Calculated properties

Formula & System & Theory & Remark & Initial-state oxygen 1s core-electron binding energy minus its mean value in the film without defects [eV] & O 1s BE shift (initial state only, same atom, defective minus pristine) [eV] \\
\hline
amorphous InGaZnO_x (In/Ga/Zn molar ratio 10/1/1) & O atom (bonded to 2 In and 1 Ga; 3.41 Å from the defect) at interstitial H (charge +1; as a hydroxyl; nearest metals In at 2.5 Å, In at 2.6 Å, In at 2.6 Å, In at 2.8 Å and In at 3.1 Å) & r2SCAN & not checked against measurements; a learned potential made the glass; includes a lasting rearrangement of the glass; without the cell's charged background, about 0.2 eV higher per unit of positive charge; with the core hole its sign may differ & 0.29 & 0.44 \\
amorphous In-Zn oxide (In:Zn = 1:5) & O atom (neighbours Zn at 1.91 Å (which has 4 O), Zn at 1.96 Å (3 O), Zn at 2.03 Å (4 O), In at 2.16 Å (5 O); 2.51 Å from the defect) at an O vacancy (charge 0; the missing O was bonded to 1 In and 3 Zn; nearest metals Zn at 1.7 Å, Zn at 1.7 Å, Zn at 1.7 Å, In at 2.5 Å and In at 3.4 Å) & r2SCAN & not checked against measurements; a learned potential made the glass; with the core hole its sign may differ & -0.02 & 0.37 \\
amorphous In-Ga-Zn oxide (In:Ga:Zn = 2:3:1) & O atom (bonded to 1 In and 2 Ga; 3.67 Å from the defect) at an O vacancy holding one H (charge -1; as H on metal; the missing O was bonded to 1 In and 2 Ga; nearest metals In at 1.8 Å, Ga at 1.8 Å, Ga at 2.4 Å, Zn at 2.8 Å and In at 2.9 Å) & r2SCAN & not checked against measurements; a learned potential made the glass; metals trap two of the electrons, and in HSE06 such forms are almost never as stable as charge +1; without the cell's charged background, about 0.2 eV higher per unit of positive charge; with the core hole its sign may differ & -0.03 & 0.02 \\
a-In-Zn-O (cation ratio In:Zn = 1:2) & O atom (bonded to 2 In and 2 Zn; 3.41 Å from the defect) at an O vacancy with one H 2.4 Å away (charge -1; as H on metal; the missing O was bonded to 2 In and 2 Zn; the metals nearest to the vacant site are In at 1.8 Å, Zn at 2.2 Å, In at 2.4 Å, Zn at 2.4 Å and Zn at 3.5 Å) & r2SCAN & not checked against measurements; a learned potential made the glass; it may ionize in a larger cell; metals trap two of the electrons, and in HSE06 such forms are almost never as stable as charge +1; without the cell's charged background, about 0.2 eV higher per unit of positive charge; with the core hole its sign may differ & 0.16 & 0.02 \\